Calculations on the N_O–V_Ga pair in monoclinic Ga2O3 (with the Ga site 4-coordinated by O (⟨d⟩ = 1.84 Å) and the O site 3-coordinated by Ga (⟨d⟩ = 1.87 Å), net spin moment 1 μ_B at q = -1, 0 μ_B at q = -2, q = -1 metastable) with r²SCAN (remark: one charge is never the lowest (negative U); such values missed their lab check) yield an effective phonon energy (charge -1, along the -1/-2 configuration coordinate) of 29 meV, a relaxation energy (charge -2, from the geometry of charge -1) of 1.65 eV, a Huang Rhys factor (charge -2, from the geometry of charge -1) of 43 and an effective phonon energy (charge -2, along the -1/-2 configuration coordinate) of 35 meV.